With LAK ΔSCF on r2SCAN geometries, we obtain for a Ga atom (neighbours O at 1.83, 1.85 and 1.86 Å; H at 1.69 Å; nearest metal In at 2.97 Å; 1.69 Å from the defect) at an O vacancy holding two H (charge +2; as one H on metal and a hydroxyl; the missing O was bonded to 2 In, 1 Ga and 1 Zn; nearest metals Ga at 1.9 Å, In at 2.2 Å, In at 2.6 Å, Zn at 2.6 Å and Zn at 3.5 Å) in low-density amorphous InGaZnO4 (4.75 g/cm³) (remark: not checked against measurements; a learned potential made the glass; without the cell's charged background, about 0.2 eV higher per unit of positive charge) a Ga 2p BE shift vs. mean Ga BE of the defect-free film of 0.47 eV.